Computed values

Within DD-RSH-CAM, Re substituting for Hf (Re(Hf)) in HZO (space group Cmmm) is found to have a 300 K emission peak width (FWHM) for capture of a CBM electron by the +1 charge state of 0.75 eV.